Simulation summary

MACE-MPA-0 (machine-learned potential) run on triclinic Hg4Zn4Se5S3 (P1) finished: atomic volume = 26 Å³ per atom
HSEsol run on Na2Li4AcScP4 (C2/m) finished: atomic volume = 18 Å³ per atom